Compound; Space group; Case; Method; Result
K₂VBr₆(111); Fm3̄m, no. 225; film thickness 17.6 Å; HISS; largest spin moment on one atom 1.105 μB
Ti₄N₃(100); I4/mmm, no. 139; film thickness 10.4 Å; HSE06; density of states within about 0.2 eV of the Fermi level 0.421 states/eV per atom